Calculated properties

When perovskite SrHfO3 with 2 substitutional Gd_Sr and 1 V_Sr in 8 formula units (cell relaxed to zero stress, most favorable configuration found, in space group Pm) is calculated with HSE06 on r2SCAN+rVV10 geometries (remark: not checked against measurements; 4f levels left out), the calculated band gap is 5.93 eV.
When the antipolar Pbca phase of ZrO2 with Sr and Mo substituted on 3.12% and 3.12% of the cation sites, respectively (σ = 0, single SQS configuration, Zr30SrMoO64) is calculated with DFT-PBEsol (remark: not checked against measurements), the calculated band gap (counting any defect levels) is 1.85 eV.